First-principles data

Crystal  Symmetry  Method  Magnetic moment per atom [Bohr magnetons per atom]
AgBr3Hg  Cc, #9  r²SCAN  0.00